AuPd₄In [P3m1, #156] by DFT-PBEsol => volume 16.0 Å³/atom
Pt₃TeS₂Se₃ [Cm, #8], uniaxial [010] strain of -1% by rVV10 => density of states within about 0.2 eV of the Fermi level 0.211 states/eV per atom, energy relative to the unstrained cell 0.690 meV/atom, uniaxial stress, positive in tension -1.090 GPa
AuBiO₂ [C2/m, #12] by DFT-PBEsol => volume 17.7 Å³/atom
CaH₄O₂Br₂ [C2/m, #12] by DFT-PBEsol => lowest optical phonon at the zone centre (negative if imaginary) 32.10 cm⁻¹, mean electronic relative permittivity 2.530, long-wavelength refractive index (mean over directions) 1.591
Ba₃Sc₂ZrS₉ [P-3m1, #164] by DFT (r2SCAN) => density 3.876 g/cm³, mean distance to the nearest neighbour 2.706 Å, lattice constant a 7.084 Å, lattice constant c 8.692 Å, mean distance from S to its 2 nearest neighbours 2.506 Å
Hf₂ZrC₃ [I4/mmm, #139] by DFT (r2SCAN) => calculated band gap 0.00 eV
Hg₆S₂Te₃Se [P1, #1] by DFT (r2SCAN) => volume 31.1 Å³/atom
RbNaCdSnS₄ [I-4, #82] by PET-OMAD-S (machine-learned potential) => elastic constant C44 13.15 GPa, Poisson's ratio (Hill average) 0.320, longitudinal speed of sound in a polycrystal 3.423 km/s, transverse speed of sound in a polycrystal 1.761 km/s, elastic Debye temperature 195.6 K